a-Ga-Zn-O (cation ratio Ga:Zn = 1:2), Zn atom (bonded to 4 O at 1.93 to 2.09 Å), defect-free, quenched sample 4
functional: HSE06 on r²SCAN geometries
remark: such values missed their lab check; a learned potential made the glass
quadrupole coupling C_Q of ⁶⁷Zn: 37.4 MHz

bare θ-TaN(0001), ending in Ta, surface Ta atom (bonded to 3 N, and to 2 C and 2 O of the adsorbate; 0.1 Å above the adsorbate-free surface's top heavy atom) beside reacted Mo(CO)6 (split into C5MoO5 (on Ta) and CO (on Ta)), coverage 1.12 per nm²
functional: r²SCAN on r²SCAN+rVV10 geometries
remark: the surface is metastable, as it has a lower form; other products may be lower
Bader charge of Ta (ground state): 1.37 e
Bader charge of Ta (with the core hole, counting its charge): 0.88 e

cyclo[C(CHCH$_2$)CH(O)CHCHCH]* + O* → cyclo[C(CHCH)CH(O)CHCHCH]* + OH* on Rh(100)
functional: r²SCAN+rVV10//rev-vdW-DF2
remark: the same calculation in rev-vdW-DF2 missed its lab check
activation barrier from the separately adsorbed reactants: 1.36 eV

tetragonal (P42/nmc) ZrO2 with Y on 6.25% of the cation sites and H on 3.12% of the anion sites, stress-free, one quasi-random Zr30Y2O62H2 cell
functional: DFT (LDA)
remark: the same calculation in r2SCAN+rVV10 missed its lab check
mean static permittivity (at fixed strain): 36.9
lowest principal static permittivity (at fixed strain): 21.7
middle principal static permittivity (at fixed strain): 43.1
highest principal static permittivity (at fixed strain): 45.8

alpha-Al2O3 [R-3c], interstitial Co, charge 0, spin 1/2, about C1 symmetry, nucleus: O with 4 Al at 1.82 to 2.22 Å and 1 Co at 1.97 Å, 1.97 Å from the atom with the most spin
functional: r²SCAN on HSE06 geometries
remark: this charge is never the stable one
quadrupole coupling eQVzz/h of ¹⁷O: 0.96 MHz
net spin on the atom (in its Voronoi cell): 0.013 electrons

outward migration of fluorine at Mo(111), 1.9 F atoms/nm², from its most stable site 2.15 to 4.3 Å deep to that up to 2.15 Å deep
functional: BEEF-vdW + harmonic transition-state theory on rescaled rev-vdW-DF2 geometries and vibrations
remark: not checked against measurements
log10 of the rate constant in s⁻¹ (200 °C): 9.5
log10 of the rate constant in s⁻¹ (300 °C): 10.1
log10 of the rate constant in s⁻¹ (400 °C): 10.6

AlN, N-Ga pair ($\mathrm{N_{i}}$–$\mathrm{Ga_{Al}}$), charge +2, spin 1/2, about C1 symmetry, nucleus: N with 1 N at 1.18 Å and 2 Al at 1.95 to 2.00 Å, part of the defect, 1.18 Å from the atom with the most spin
functional: DFT-HSE06
net p spin on the atom (in its PAW sphere): 0.163 electrons

Ca_Ga near the Si$_3$N$_4$/GaN polar-face interfaces, 3.0 Å into the GaN from interface 1, the Ga face, (0001), of GaN against Si3N4
functional: DFT-HSE06
remark: one site in one model; shallow levels aren't counted
stable charge with the Fermi level at the VBM of GaN: 0.00 e
stable charge with the Fermi level at the CBM of GaN: -1 e

interstitial H in amorphous In-Ga-Mg oxide (In:Ga:Mg = 1:1:1)
functional: DD-PBE0
remark: a learned potential made the glass; the activation energy is too high, to judge by measurements on In-Ga-Zn oxides
standard deviation over samples of the long-range migration barrier from the deepest site (charge +1): 0.30 eV

bare wurtzite ZnO(10-10), ordered monolayer of the phosphonic acid C12H24F3O3P (R-PO(OH)2 → RPO3H* + H*, R = 12,12,12-trifluorododecyl, H* on a surface anion)
functional: BEEF-vdW on rev-vdW-DF2 geometries
remark: not checked against measurements; a small difference, which magnifies errors; at one density or more, protons moved, so the layer isn't quite the equation's product
reaction energy per added molecule (on going from 2.39 to 2.98 per nm², negative if favourable): -3.8 eV
reaction energy per added molecule (on going from 2.98 to 3.98 per nm², negative if favourable): -1.9 eV

amorphous 2:1:3 indium-gallium-zinc oxide, Zn atom (bonded to 4 O; 3.80 Å from the defect) at an O vacancy holding one H (charge -1; as H on metal; the missing O was bonded to 3 In; nearest metals In at 2.1 Å, In at 2.6 Å, In at 2.6 Å, Ga at 2.6 Å and Ga at 3.1 Å)
functional: HSE06 on r²SCAN geometries
remark: such values missed their lab check; a learned potential made the glass; the structure isn't a minimum in HSE06; it may ionize in a larger cell; metals trap two of the electrons, and in HSE06 such forms are almost never as stable as charge +1
quadrupole coupling C_Q of ⁶⁷Zn: -18.5 MHz

Ti3SiC2 [P63/mmc], Re migration by the interstitial mechanism
functional: DFT-r2SCAN
Bader charge of Re (in the lowest state): -1.49 e
magnetic moment of Re (in the lowest state): 0 μB
relaxation volume (in the lowest state): 14.4 Å³
shortest Re-Si distance (in the lowest state): 2.33 Å
shortest Re-Ti distance (in the lowest state): 2.55 Å

a-In-Zn-O (cation ratio In:Zn = 2:1), O atom (bonded to 3 In and 1 Zn at 1.97 to 2.35 Å), defect-free, quenched sample 6
functional: HSE06 on r²SCAN geometries
remark: such values missed their lab check; a learned potential made the glass
quadrupole coupling C_Q of ¹⁷O: 5.63 MHz

clean m-HfO$_2$(-111), ligand transfer O* + COCl2 → O-COCl* + Cl*, which hands Cl to a top Hf atom (originally bonded to 6 O), 1.31 nm² cell
functional: HSE06-D3(BJ)//r²SCAN+rVV10
remark: not checked against measurements; a lower path may exist; the saddle may be that of another motion
activation barrier (from the adsorbed state): 0.16 eV
transition-state energy (relative to the separated reactants): -0.72 eV
reverse barrier: 2.33 eV
overall barrier (largest rise from any state to a later one): 0.16 eV

a shorted capacitor of polar (Pca21) Hf0.5Zr0.5O2 (111) between Rh(111) electrodes, 6 cation planes thick, ordered alloy, fcc Rh strained to fit the film, abrupt single-domain model, polarization counted from cubic fluorite, with 1/2 F added for each outermost cation at its top interface
functional: TASK on r²SCAN+rVV10 geometries
remark: not checked against measurements; rough, as the potential in the film isn't linear; such voltages were far off in lab checks, mostly with the wrong sign
built-in voltage (top electron barrier minus bottom, at zero displacement field): 0.05 V

initially bare GaN(10-10), after adsorbing 2.0 Cl per nm², reaction HCl(g) → Cl(surface) + 1/2 H2(g), 0.99 nm² cell
functional: RPBE//r²SCAN+rVV10
remark: not checked against measurements
mean reaction energy (from zero up to this coverage): -0.25 eV

α-cristobalite SiO$_2$(101) with a single-silanol density of 4.9 nm⁻², band of the bend of OH bonded to Si (mixed with the motion of the slab's own bonds; Si-O stretch of OH bonded to Si; the lower in wavenumber of 2 such; 2 modes per cell) at the reacting site before the step O-HfCl3* + N2H4 → O-HfCl2(NHNH2)* + HCl (earlier: HfCl4 binds at O-H and loses Cl as HCl), 1.6 nm² cell
functional: rev-vdW-DF2
remark: such values missed their lab check in r2SCAN+rVV10; less sure, as it couples to atoms that were held
harmonic wavenumber (intensity-weighted mean): 847 cm-1

hydroxylated bixbyite Y$_2$O$_3$(111) surface with a bridging OH density of 3.1 nm⁻², reaction O-H* + InMe3 → O-InMe2* + CH4 (first ligand exchange), 1.94 nm² cell
functional: r²SCAN+rVV10
remark: not checked against measurements
adsorption energy before reaction (negative if bound): -1.96 eV
reaction energy (from the separated reactants to the separated products): -1.70 eV
reaction energy (from the separated reactants to the adsorbed products, before desorption): -1.91 eV
desorption energy of the gaseous product: 0.21 eV

Sn_Mo + H adatom pair in a suspended 2H-MoS$_2$ monolayer
functional: rev-vdW-DF2
remark: not checked against measurements
binding energy (positive if they attract) (between neutral defects): 1.63 eV

Sn substituting for one Ti atom 4.2 Å beneath the Si-terminated (021) surface of C49-TiSi$_2$, axes a < c < b
functional: rev-vdW-DF2
remark: the real surface would probably be partly covered by its own adatoms
height of Sn above the clean surface's top atoms: -3.88 Å
displacement of Sn from the lattice site: 0.33 Å
distance from Sn to the nearest Si: 2.62 Å
distance from Sn to the nearest Ti: 3.12 Å
Bader charge of Sn: 0.38 e
largest displacement of a host atom: 0.27 Å

gas-phase reaction between NiCl$_2$ and SiHCl yielding the insertion product Ni(SiHCl$_2$)Cl
functional: ωB97X-D3(BJ)
Ni-Cl distance (reacting bond in the first reactant): 2.07 Å
Ni-Cl Mayer bond order (reacting bond in the first reactant): 1.15
Hirshfeld charge on the Ni in the first reactant: 0.41 e

Hf [P6$_3$/mmc], $\mathrm{Cl_{i}}$ diffusion, at the highest saddle for diffusion within the (001) plane, Cl next to 6 Hf, host Hf displaced off the lattice sites
functional: DFT-r2SCAN
vibrational energy ħω of Cl in the fixed host (lower of two modes across the path): 24 meV
vibrational energy ħω of Cl in the fixed host (higher of two modes across the path): 55 meV

HfO$_2$/SiO$_2$/strained-Si$_{0.75}$Ge$_{0.25}$(001) stack (Si in-plane lattice parameter), O atom (bonded to 2 Si at 1.64 Å with an angle of 138°; 2.5 Å from the defect's centre; 0.1 Å into the Si0.75Ge0.25 from the Si0.75Ge0.25/SiO2 interface at the channel's lower face) at interstitial H (charge 0; spin moment 1 μB; 1.4 Å into the amorphous SiO2 from the Si0.75Ge0.25/SiO2 interface at the channel's lower face) in a stack
functional: r²SCAN ΔSCF on HSE06 geometries
remark: atoms' shifts narrowly missed their lab check; one small model of the interface; the alloy is an ordered stand-in; the mean of any spin-split line
core-level O 1s binding-energy shift (relative to the same atom without the defect): 0.02 eV

outward P diffusion at CoSi$_2$(111) (Si-terminated), 2.0 P atoms/nm², from its most stable site up to 2.58 Å deep to that on the surface
functional: BEEF-vdW on rescaled rev-vdW-DF2 geometries
remark: not checked against measurements; the thin clean slab is slightly more stable with its upper planes slid; metastable, as a structure with a displaced host atom lies over 1 eV lower; the saddle leads to a state with a displaced host atom; not the effective barrier, as the route passes a lower minimum that would trap the atom
energy of the saddle point relative to the starting site (without zero-point energy): 0.12 eV

lanthanum interstitial in amorphous Ta$_{50}$C$_{25}$N$_{25}$, relaxed from the largest voids, mean over sites
functional: RPBE on r²SCAN geometries
remark: the same calculation in r2SCAN missed its lab check; a learned potential made the glass; other atoms move most in some hops; single hops understate the barrier to diffusion
barrier of the easiest single hop: 2.45 eV
solution energy at the easiest hop's saddle (against bulk La): 3.49 eV

Ge(001)-(2×1) with all other surface sites capped by H, reaction SiH3Cl(g) → SiH3* + Cl* (dissociative adsorption; SiH3 goes to the Ge atom and Cl to the Sn atom) at neighbouring atoms of two dimers in one row (bare Ge and bare Sn), 2.56 nm² cell
functional: transition-state theory on HSE06-D3(BJ)//r²SCAN+rVV10
remark: r2SCAN+rVV10 missed its lab check on barriers
log10 of the rate of crossing the barrier in s⁻¹ (from the gas at 1 Torr, per free site, 300 °C): 1.9
log10 of the rate of crossing the barrier in s⁻¹ (from the gas at 1 Torr, per free site, 400 °C): 1.9
log10 of the rate of crossing the barrier in s⁻¹ (from the gas at 1 Torr, per free site, 500 °C): 1.9
log10 of the rate constant of crossing the barrier in s⁻¹ (from the adsorbed state, 300 °C): 7.6
log10 of the rate constant of crossing the barrier in s⁻¹ (from the adsorbed state, 400 °C): 8.2
log10 of the rate constant of crossing the barrier in s⁻¹ (from the adsorbed state, 500 °C): 8.7

Ru atom occupying one Al site at a Σ11 (113)/[1-10] symmetric tilt grain boundary in Cu3Au-type Al$_3$Sc, substituting on the most compressed Al site, one solute atom per 1.11 nm²
functional: DFT-r2SCAN
remark: not checked against measurements
segregation energy from a substitutional site in bulk Al3Sc (negative if bound): 0.27 eV

a Ge dangling bond (backed by two Ge and one Si) near the interface of SiO2 on relaxed Si0.25Ge0.75(001), 0.5 Å into the Si0.25Ge0.75 from interface 2, total charge 0, reaction: Ge-H + HF → Ge-F + H2
functional: RPBE
remark: one path at one site in one model; the products have a lower arrangement; not checked against measurements
energy of the final state relative to the neutral passivated site alone and HF in the gas: 0.85 eV

amorphous Ga2O3, Ga atom (bonded to 5 O; 2.82 Å from the defect) at an O vacancy (charge +2; the missing O was bonded to 3 Ga; nearest metals Ga at 1.7 Å, Ga at 2.1 Å, Ga at 2.8 Å, Ga at 3.1 Å and Ga at 3.6 Å)
functional: DFT-r2SCAN
remark: such values missed their lab check; a learned potential made the glass; includes a lasting rearrangement of the glass; the sign means little, as η is near 1
quadrupole coupling C_Q of ⁷¹Ga: 33.1 MHz
field-gradient asymmetry η: 0.94

reaction CH$_3$CH$_2$OH* + F* → CH$_3$CH$_2$O* + HF* on Ru(0001) precovered with 11.8 F per nm², 1.02 nm² cell
functional: harmonic transition-state theory on optB88-vdW//rev-vdW-DF2
remark: the same calculation in rev-vdW-DF2 missed its lab check on clean surfaces' barriers; an adsorbed state may be short-lived
log10 of the backward rate constant in s⁻¹ (300 °C, per site at unit coverages): 2.4

H loss from adsorbed SiH$_2$Cl$_2$ to give SiHCl$_2$* and H* on the Co/Si termination of CoSi(100) after preadsorption of 3.4 CO/nm², 1.17 nm² cell
functional: rev-vdW-DF2
Si-H distance in the transition state (breaking bond): 2.69 Å
magnitude of the transition state's imaginary frequency (rigid slab): 409 cm-1
net Bader charge on the adsorbate in the transition state: -0.34 e
zero-point correction to the forward barrier: -0.07 eV

MnCl$_2$ surface with (10-14) orientation, reaction Mn* + Cl* + HBr(g) → MnBr* + HCl(g) at a top Mn atom (originally bonded to 5 Cl), 1.58 nm² cell
functional: HSE06-D3(BJ)//r²SCAN+rVV10
remark: not checked against measurements
reaction energy of the ligand's uptake: -0.17 eV